Compound, Space group, Theory, Remark, Average electron speed at the Fermi level [10⁵ m/s]
AgAl, R-3m, DFT (LDA), doubtful, 8.486